When the (101) surface of PdZrAs2 (space group P4/nmm) (14.2 Å film) is calculated with HSE06, the calculated bandgap energy is 0.0 eV.

We ran OFR2 on a silver substitutional on gold (Ag_Au) in tetragonal Au₂Ge₂La (space group I4/mmm) (on 1 of 10 sublattice sites) (remark: doubtful: it includes the strain energy of another functional's geometry) and found that its ΔE_sub is 0.2 eV.

We ran HSEsol on cubic CuPt₇ (space group Fm3̄m) and found that its N(E) within ~0.4 eV of E_F is 0.827 states/eV per atom.

When AgZnPO4 (space group I-4) is calculated with PBEsol, the heat of formation is -1.6 eV atom⁻¹.

We ran PBEsol on orthorhombic AuBaScTe₃ (space group Cmcm) (remark: without LO-TO splitting) and found that its highest Γ-point phonon frequency is 205 cm^-1.

We ran r2SCAN+SOC on the tetragonal Pd₂Si₂Sr (1 0 0) surface (space group I4/mmm) (slab thickness = 6.4 Å) and found that its N(E) within ~0.2 eV of E_F is 0.447 states/eV per atom.

We ran PBEsol on the tetragonal CrPt₅ (1 1 0) surface (space group P4/mmm) (slab thickness = 3.8 Å) (remark: doubtful: the cells may differ in a second way, such as a distortion that only some of them made, so their differences needn't come from the stated change) and found that its magnetic moment per atom is 0.1 μB per atom.

When orthorhombic ordered Ba₀.₁₂₅Sr₀.₁₂₅Ca₀.₇₅Se (space group Imm2) is calculated with PBEsol+D3(BJ) (remark: doubtful: it includes the strain energy of another functional's geometry), the heat of formation is -2.0 eV atom⁻¹.

When Na substituting for Ca in Ca2PdAl3 (space group P63/mmc) (1 in 12) is calculated with r2SCAN, the unit cell dimension a is 5.587 angstrom, the lattice constant c is 8.881 angstrom, the ⟨d⟩ from the doped site to its 16 NNs is 3.278 angstrom and the relative change in volume per atom is -0.448 %.

We ran WC on the monoclinic BiRhSr (0 1 0) surface (space group P2₁/m) (slab thickness = 9.0 Å) and found that its N(E) within ~0.2 eV of E_F is 0.741 states/eV per atom.

When BaNiSn2 (space group R-3m) is calculated with rMS-RPBEl, the N(E) within ~0.2 eV of E_F is 0.426 states/eV per atom and the mean carrier speed at the Fermi energy is 5.877 10⁵ m/s.

When monoclinic ordered GaTe₀.₃₇₅Se₀.₅S₀.₁₂₅ (space group Pm) is calculated with HSE06+D3(BJ), the calculated largest energy gap near the Fermi level is 1.431 eV and the calculated HOMO-LUMO gap is 1.431 eV.

When triclinic Fe₂LaO₁₂Sr₃Ta₂ (space group P1) is calculated with PBEsol (remark: doubtful: two programs disagree under PBEsol), the N(E) within ~0.4 eV of E_F is 0.269 states/eV per atom and the spin polarization near the Fermi level is -98.87 %.

We ran revPBE0 on a neutral boron self-interstitial (Bᵢ) in trigonal B₂GaP₂Sb (space group P3m1) (24-atom simulation cell) (remark: doubtful: a missing or small moment may come from starting with too little spin, or none) and found that its calculated largest energy gap near the Fermi level is 0.406 eV, its calculated HOMO-LUMO gap is 0.000 eV, its net magnetic moment of the simulation cell (spin only) is 0.000 μB and its largest on-site spin moment is 0.000 μB.

We ran HSE06 on monoclinic CdC₄N₂H₄Cl₂ (space group C2/m) and found that its calculated smallest valence-to-conduction band gap at the same k-point is 4.198 eV.

When tetragonal Mg₂Sr₃ (space group P4/mbm) is calculated with r2SCAN+SOC, the N(E) within ~0.4 eV of E_F is 0.963 states/eV per atom.

We ran HSE06 on Sn3Ge3Si (space group Cm) (remark: doubtful: the k-points may have missed a band edge, or a crossing of bands) and found that its calculated HOMO-LUMO gap is 0.094 eV.

When tetragonal Ge₂Pt₇Zr (space group I4/mmm) is calculated with MACE-MPA-0 (machine-learned potential), the volume is 17 Å3/atom.

When hexagonal Bi₂Ge₃O₉ (space group P6₃/m) is calculated with OFR2, the calculated largest energy gap near the Fermi level is 3.199 eV and the calculated HOMO-LUMO gap is 3.199 eV.

When a tin substitutional on silicon (Sn_Si) in tetragonal S₂Si (space group I4̄2d) (on 1 of 16 sublattice sites) is calculated with HSE06, the calculated largest energy gap near the Fermi level is 3.947 eV and the calculated HOMO-LUMO gap is 3.947 eV.

When a cobalt substitutional on copper (Co_Cu) in rhombohedral Ca₂CuPt₃ (space group R3̄m) (on 1 of 4 sublattice sites) is calculated with r2SCAN, the ΔE_sub is 0.4 eV.

We ran rVV10 on a sheet of W2Mo3Se10 (space group Cm) (1 layer) and found that its heat of formation is -0.4 eV atom⁻¹.

When a ruthenium substitutional on vanadium (Ru_V) in trirutile O₆Ta₂V (on 1 of 4 sublattice sites) is calculated with HSE06 (remark: not the ground state), the calculated largest energy gap near the Fermi level is 1.547 eV, the calculated HOMO-LUMO gap is 1.547 eV, the net magnetic moment of the simulation cell (spin only) is 9 μB and the largest on-site spin moment is 2.338 μB.

When NbCuSe2 (space group P63mc) is calculated with HSE06, the N(E) within ~0.4 eV of E_F is 0.033 states/eV per atom.